* GaPdSc (P6̄m2): HSE06 calculated bandgap energy 0.00 eV
* Ag₂Cs₃Cl₃I₂ (I4/mmm): LAK (remark: doubtful: it includes the strain energy of another functional's geometry) formation energy -1.51 eV/atom
* La₁₀Ge₃As₃ (P31m), Hᵢ⁰ center, simulation box of 48 atoms: r²SCAN maximum host-atom displacement Δr_max 0.037 Å
* AuPdLaGe₂(1 0 0) (P4/nmm), 6.6 Å slab: r²SCAN electronic density of states near the Fermi level (within about 0.2 eV) 0.637 states/eV per atom
* GaSn2Bi (I-42d): OFR2 electronic density of states near the Fermi level (within about 0.2 eV) 0.103 states/eV per atom
* Ni2Se3 (R-3c), (10-11) surface, 10.0 Å film: OFR2 (remark: doubtful: it includes the strain energy of another functional's geometry) surface energy σ 0.68 J m-2
* NiPd₉Ta₂ (P4/mmm), Va(Ni)⁰ center, simulation box of 48 atoms: r2SCAN+rVV10 electronic density of states near the Fermi level (within about 0.4 eV) 0.331 states/eV per atom, spin polarisation in the vicinity of the Fermi level -26.04 %, maximum local spin moment 1.299 μ_B
* V₅Se₂S₂ (C2/m), neutral vanadium-on-Se antisite, simulation box of 27 atoms: r2SCAN+rVV10+SOC electronic density of states near the Fermi level (within about 0.4 eV) 0.663 states/eV per atom
* ordered Ta₀.₅Nb₁.₅S₅ (P1): PBEsol (remark: doubtful: the gap is so narrow that the bands may be inverted) hole conductivity effective mass (directional harmonic mean) 0.708 m_e
* SnPt₂Y, film with its surfaces parallel to the (101̄0) planes, thickness ≈ 12 Å, Pd substituted for the outermost Pt: optPBE-vdW work function Φ 3.75 eV
* TiZrSi (I4/mmm): PBEsol bulk modulus B 141 GPa
* Pt₃Mn (P6₃/mmc): r²SCAN electronic density of states near the Fermi level (within about 0.4 eV) 0.765 states/eV per atom, spin polarisation in the vicinity of the Fermi level 14.46 %, maximum local spin moment 4.051 μ_B [lab value: Pt3Mn (Cu3Au type, Pm-3m): ordered moment 3.6 μB (for Mn, 77 K, atomically ordered)]
* NiIr₂(1 1 0) (I4/mmm), 9.5 Å slab: SevenNet-l3i5 (machine-learned potential) surface energy σ 2.35 J m-2
* ordered Hf₀.₂₅Zr₀.₇₅O₂ (I4̄2m), Va(Hf)⁰ center, relative to the pure elements, supercell of 48 atoms: MACE-MPA-0 (machine-learned potential) ΔE_f 15.60 eV
* Sc₂GeO₅ (C2/c): HSE06 lattice parameter a 10.91 Å, b 10.48 Å, c lattice constant 10.65 Å
* In4NP3 (Pmm2), neutral N-on-P antisite (site 2 of 2), 32-atom cell, from the pure elements: r2SCAN+SOC ΔE_f 1.38 eV
* Cu₂Sc₂Sr₃O₅Se₂ (I4/mmm), Sb(Se) center, 1 of 4 replaced: optPBE-vdW (remark: doubtful: it includes the strain energy of another functional's geometry) ΔE_sub 1.77 eV
* Ti6Fe3CoZn2 (I4mm): PBEsol volume 13.2 Å3/atom
* TiHf₂SiC₄ (P3m1), vanadium-on-Ti substitution, 1 of 4 replaced: LDA (remark: doubtful) M_tot per cell 0.060 μ_B, maximum local spin moment 0.006 μ_B
* GaKH₂(0 0 1) (Cmcm), 18.0 Å slab: WC electron affinity χ 2.64 eV
* Mo₃W₄(1 1 0) (C2/m), 8.6 Å slab: HSEsol work function Φ 4.66 eV
* VTaGe (P4/nmm): r²SCAN formation energy -0.43 eV/atom
* CoWTi₂ (Cmmm): vdW-DF2 speed of sound (longitudinal, polycrystalline) 5.035 km s⁻¹, polycrystalline transverse sound velocity 2.464 km s⁻¹, θ_D from elastic constants 330.7 K
* ZnCa₅O₆(0 1 0) (C2/m), 10.0 Å slab: PBEsol electron affinity χ 1.37 eV